Compound; System; Functional; Remark; Result
P-4m2 InGaP2(100) [zincblende (110)] on P63/m Si3N4(10-10); -; r²SCAN+rVV10 with HSE06 band edges; -; "valence band offset ΔE_v (positive if lower in Si₃N₄) 0.64 eV; conduction band offset ΔE_c (positive if lower in Si₃N₄) -3.37 eV"
P21 Te2O5(100) on I4/mmm La2O2Te(101); -; r²SCAN+rVV10; -; "W_sep 1.22 J/m²; minimum distance across the interface d_min 2.29 Å; interface dipole Δ 4.72 eV"
Ir on β-Ga2O3(001); -; r²SCAN; -; specific interface energy γ_i 2.71 J/m²
R-3m Bi2Te2Se(0001) on Pm-3m LaAlO3(110); -; r²SCAN+rVV10; -; "W_sep 0.37 J/m²; minimum distance across the interface d_min 3.21 Å; interface dipole Δ 0.01 eV"
Sr₂ZnN₂(001)/ZrS₂(0001) heterostructure; -; r²SCAN+rVV10 with HSE06 band edges; -; "valence band offset ΔE_v (positive if lower in ZrS₂) 0.99 eV; conduction band offset ΔE_c (positive if lower in ZrS₂) 0.94 eV"
NbIr₃(111)/AlN(11-20); -; r²SCAN+rVV10; this method failed a lab check: work of separation; W_sep 2.89 J/m²
Fm-3m NaH(100) on F-43m BeS(110); -; r²SCAN+rVV10 with HSE06 band edges; -; "valence band offset ΔE_v (positive if lower in BeS) -0.03 eV; conduction band offset ΔE_c (positive if lower in BeS) 0.78 eV"
MgO(100)/TiN(100); -; r²SCAN+rVV10; "an idealized interface; this method failed its lab check"; "relaxed-ion A/C of the interface 0.6 m²/F; relaxed-ion equivalent oxide thickness change ΔEOT 0.2 Å"
Sb_Si at the Ti₅Si₃(0001)/Si(111) interface; incorporated dose: 1.95x10^14 at/cm2; r²SCAN; "a lone dopant may differ; an idealized interface; this method failed its lab check"; n-type SBH modulation by the interfacial dopant, relative to the undoped contact -0.20 eV
crystalline MoAlC2 on amorphous ZrO2 with 7 O/nm² between them; -; r²SCAN with HSE06 band edges; "a learned potential made the glass; doubtful"; hole Schottky barrier 4.076 eV
Sr₂Sn(001)/MnO₂(101); -; r²SCAN+rVV10; -; "W_sep 3.16 J/m²; minimum distance across the interface d_min 2.13 Å; interface dipole Δ -3.48 eV"
cubic GeTe(100)/TiO₂(100) (P4₂/mnm); -; r²SCAN+rVV10; -; "W_sep 0.29 J/m²; minimum distance across the interface d_min 2.00 Å; interface dipole Δ -0.86 eV"
ErS/6H-SiC(000-1); -; r²SCAN; -; specific interface energy γ_i 1.43 J/m²
Lu₃Si/HfO₂; -; r²SCAN; "a learned potential made the glass; this method failed a lab check: effective work function on HfO₂"; eWF 3.314 eV
BaZrO₃(100)/hexagonal MoTe₂(0001) heterostructure; -; r²SCAN+rVV10 with HSE06 band edges; -; "valence band offset ΔE_v (positive if lower in MoTe₂) -1.41 eV; conduction band offset ΔE_c (positive if lower in MoTe₂) 2.06 eV"
film of P₂Si₂O₉ on 4H-SiC; -; r²SCAN with hybrid band edges; "a learned potential made the glass; this method failed a lab check: barrier for electrons"; conduction band offset ΔE_c (positive if lower in 4H-SiC) 4.145 eV
NiAl(110)/HoNiSb(110); -; r²SCAN+rVV10; -; "minimum distance across the interface d_min 2.34 Å; interface dipole Δ 1.16 eV"
CaAg(111)/V₂AlC(0001); -; r²SCAN+rVV10; -; "W_sep 2.45 J/m²; minimum distance across the interface d_min 2.63 Å; work function of CaAg minus that of V₂AlC -1.75 eV"
C_Si at the HfSi₂(010)/Si(001) interface; incorporated dose: 1.69x10^14 at/cm2; r²SCAN; "another sort of site lies lower; a lone dopant may differ; an idealized interface; this method failed its lab check"; n-type SBH modulation by the interfacial dopant, relative to the undoped contact 0.12 eV
Cd(0001)/In₄Sn₃O₁₂(001); -; r²SCAN+rVV10; -; "minimum distance across the interface d_min 2.16 Å; interface dipole Δ -1.17 eV"
Fd-3m La2Hf2O7(110) on Fm-3m Pd(110); -; r²SCAN+rVV10; "an idealized interface; this method failed its lab check"; "relaxed-ion A/C of the interface 3.1 m²/F; relaxed-ion equivalent oxide thickness change ΔEOT 1.1 Å"
amorphous Si0.9P0.1O1.76N0.2 on GaN; -; dielectric-dependent PBE0; a learned potential made the glass; calculated forbidden gap width of the dielectric 8.492 eV
TiAl(101) contact on Ag₂ZnSiS₄(010); -; r²SCAN+rVV10 with HSE06 band edges; this method failed a lab check: a barrier's change between two metals on one substrate; "electron Schottky barrier 1.29 eV; hole Schottky barrier 1.69 eV"
ZrCl₂(0001)/Te₂SO₇(110) heterostructure; -; r²SCAN+rVV10 with HSE06 band edges; -; "valence band offset ΔE_v (positive if lower in Te₂SO₇) 3.60 eV; conduction band offset ΔE_c (positive if lower in Te₂SO₇) 0.14 eV"